Task: estimate the r²SCAN result for CsBe2PuF8 (R32).
Answer: net magnetic moment 0.42 μB per atom